| Compound | Case | Method | Remark | Reaction energy from separated reactants to separated products [eV] |
|---|---|---|---|---|
| HfO2/SiO2 on Si(110) | Si dangling bond (backed by three Si, a centre of the Pb family) near the interface, 0.8 Å into the Si from interface 4, the lower (110) face of Si against SiO2, total charge 0, reaction: Si• + H2 → Si-H + H | r2SCAN meta-GGA | one path at one site in one model; the same calculation in HSE06 missed its lab check | 1.28 |
| As dangling bond (back-bonded to two Ga and one Al) near the Al2O3/As-terminated GaAs(001) interface | 1.0 Å into the GaAs from interface 2, the lower As-terminated (001) face of GaAs against Al2O3, total charge 0, reaction: As-H + HF → As-F + H2 | RPBE | one path at one site in one model; an end point may not be fully relaxed; not checked against measurements | -0.13 |
| threefold-coordinated Ge atom bonded to two Ge and one O, close to the HfO2/Ge(001) interface | 0.4 Å into the Ge from interface 2, the lower (001) face of Ge against HfO2, total charge 0, reaction: Ge• + H2 → Ge-H + H | HSE06 hybrid DFT | one path at one site in one model; not checked against measurements | 1.50 |
| Si dangling bond (three O back bonds) near the SiO2/Si(001) interface (model 4) | 3.3 Å into the amorphous SiO2 from interface 1, total charge 0, reaction: Si• + HF → Si-F + H | r²SCAN+rVV10 | one path at one site in one model; not checked against measurements | -1.11 |
| a Si dangling bond (backed by three N) near the interface of Si3N4 on the polar faces of GaN | 1.0 Å into the amorphous Si3N4 from interface 2, the N face, (000-1), of GaN against Si3N4, total charge 0, reaction: Si• + HF → Si-F + H | LC-ωPBE | one path at one site in one model; not checked against measurements | -0.84 |
| a Ge dangling bond (backed by two Ge and one O) near the interface of SiO2 on Ge(001) | 0.6 Å into the Ge from interface 1, total charge 0, reaction: Ge• + H2 → Ge-H + H | LC-ωPBE | one path at one site in one model; not checked against measurements | 1.15 |
| Si dangling orbital (•Si≡Ge2Si) in the near-interface region of HfO2/SiO2 on (001)-oriented Si0.75Ge0.25 strained to the Si lattice | 0.6 Å into the Si0.75Ge0.25 from interface 4, the lower (001) face of Si0.75Ge0.25 against SiO2, total charge 0, reaction: Si• + HF → Si-F + H | r²SCAN+rVV10 | one path at one site in one model; not checked against measurements | 0.39 |